First-principles data

Compound & Space group & Theory & Calculated electronic band gap [eV] \\
\hline
Nb$_3$W$_3$Mo$_3$Mn$_2$Fe & Imm2, No. 44 & rVV10 & 0.00 \\
SnGeSi$_4$ & P3m1, No. 156 & PBE0-1/3 & 1.76 \\
TaGaSeCl4 & C2 & DD-PBE0 & 2.96 \\
Cu$_2$CdSiSe$_3$Te & Cm, No. 8 & HSE06 hybrid DFT & 1.39 \\